DFT results

Crystal, Symmetry, System, Theory, Volume [Å3/atom]
rhombohedral Sr-Ag-Ga compound SrAg2Ga, "R-3m, No. 166", +0.8% uniaxial strain along [1-100], SevenNet-0 (machine-learned potential), 25
HfPd2Au, Fmmm, -, r2SCAN, 16
tetragonal Li2InAlSe4 (lithium indium aluminum selenide), "I-42m, No. 121", -, r2SCAN50, 24
tetragonal InGa2N3 (indium gallium nitride), "I-4m2, No. 119", +3% uniaxial strain along [001], GFN1-xTB (tight binding), 14